Computed values

With r2SCAN+rVV10, we obtain for hexagonal NaTlCl2 (P63/mmc, No. 194) a volume per atom of 26.2 Å^3/atom.